detailed balance with unit sticking on rev-vdW-DF2 gives CH2CCHCCH adsorbed on Al-terminated NiAl(100) (remark: this method missed its lab check on binding energies) a common logarithm of the desorption rate coefficient k$_{des}$ in s⁻¹ at 200 °C of -28.0, a common logarithm of the desorption rate coefficient k$_{des}$ in s⁻¹ at 300 °C of -19.6 and a common logarithm of the desorption rate coefficient k$_{des}$ in s⁻¹ at 400 °C of -13.8. detailed balance with unit sticking on r²SCAN+rVV10//rev-vdW-DF2 predicts that Cu(acac)2 adsorbed on Al/Cu-terminated θ-CuAl2(101) (acac: acetylacetonate) (remark: the same calculation in rev-vdW-DF2 missed its lab check on binding energies; some starts fell apart, so it may be short-lived) has a common logarithm of the desorption rate coefficient k$_{des}$ in s⁻¹ at 200 °C of -29.8, a common logarithm of the desorption rate coefficient k$_{des}$ in s⁻¹ at 300 °C of -21.4 and a common logarithm of the desorption rate coefficient k$_{des}$ in s⁻¹ at 400 °C of -15.4.